Computed values

Neutral Ni$_{Pd}$ (next to 4 Fe, 3 Ni, 3 Pd and 2 Pt) in Fe$_3$PtPd$_3$Ni$_5$ [Pm] (24-atom cell) was studied in r²SCAN, where its density of states within about 0.4 eV of the Fermi level equals 0.638 states/eV per atom, its spin polarisation near the Fermi level equals -55.80 %, its net spin moment of the cell equals 30.79 μB and its largest spin moment on one atom equals 3.421 μB.

Within GGA-PBEsol, Mn$_5$BeTe$_6$ [Cm] (remark: not the ground state) is found to have a formation energy of 0.09 eV/atom.

Mg$_2$ZnCd$_3$Se$_4$Te$_2$ [Cm] was studied in r²SCAN, where its electron effective mass equals 0.14 m_e.

S$_{N}$ (next to 6 Mo) in TiMo$_3$N$_4$ [P6$_3$/mmc] (1 in 16) was studied in rVV10, where its density of states within about 0.4 eV of the Fermi level equals 0.509 states/eV per atom.

Within mBEEF, neutral Si$_{i}$ in SrRh$_6$Ge$_3$Si [P$\bar{6}$m2] (33-atom cell) is found to have a density of states within about 0.4 eV of the Fermi level of 0.364 states/eV per atom.

Within r²SCAN, BaCaCdSb$_2$ (100) [Cmc2$_1$] (7.1 Å film) is found to have a surface energy of 0.73 J/m2.

The (110) surface of Ba2YNbO6 [Fm-3m] (11.9 Å film) was studied in GGA-PBEsol, where its ionization potential equals 5.28 eV.

Au4CeGaZn [I-4m2] was studied in WC, where its density of states within about 0.4 eV of the Fermi level equals 1.505 states/eV per atom, its spin polarisation near the Fermi level equals 41.26 % and its largest spin moment on one atom equals 0.476 μB.

Within r²SCAN, Sb$_{Ge}$ (next to 2 Ge and 2 Sn) in Sn$_5$Ge$_5$Si$_2$ [Pm] (1 in 10) (remark: doubtful) is found to have a substitution energy of 0.43 eV.

Hf$_2$PtSe$_4$Te$_2$ [Cm] was studied in DFT-LDA (remark: doubtful: it includes the strain energy of another functional's geometry), where its formation energy equals -0.82 eV/atom.

Within GGA-PBEsol, MgSc$_3$Ir$_2$ (110) [P4/mmm] (8.8 Å film) is found to have a surface energy of 1.47 J/m2.

Within GGA-PBEsol, BaCu$_2$Si (10$\bar{1}$0) [P6$_3$/mmc] (3.6 Å film) (remark: doubtful) is found to have a work function of 3.18 eV.

Within HSE, Co$_5$Cu (11$\bar{2}$0) [P$\bar{6}$m2] (3.7 Å film) (remark: doubtful: the run may have ended in a false, metastable or unconverged electronic or spin state) is found to have a density of states within about 0.2 eV of the Fermi level of 0.178 states/eV per atom, a spin polarisation near the Fermi level of 17.25 % and a largest spin moment on one atom of 2.271 μB.

Within GGA-PBEsol, neutral Ge$_{Ga}$ (site 1 of 3) in Sr$_2$ZnGa$_4$Ge$_3$ [P$\bar{4}$m2] (40-atom cell, from the pure elements) is found to have a formation energy of 0.37 eV.

Within PET-OMAD-S (machine-learned potential), NbRhPtPd [I-4m2] is found to have a bulk modulus of 241 GPa.

Within r2SCAN+D3(BJ), an atomically thin sheet of VSn$_2$S$_5$Se [Cm] (1 layer) (remark: doubtful) is found to have an ionization potential of 6.34 eV.